DFT results

amorphous InGaZnO4, O atom (bonded to 1 In, 1 Ga and 2 Zn; 2.74 Å from the defect) at an O vacancy holding two H (charge 0; as two H on metals; the missing O was bonded to 1 Ga and 2 Zn; nearest metals Zn at 1.5 Å, Zn at 2.7 Å, Zn at 2.8 Å, Zn at 3.5 Å and Ga at 3.5 Å)
functional: r²SCAN
remark: such values missed their lab check; a learned potential made the glass; the structure isn't a minimum in HSE06; includes a lasting rearrangement of the glass
quadrupole coupling C_Q of ¹⁷O: -1.45 MHz
field-gradient asymmetry η: 0.49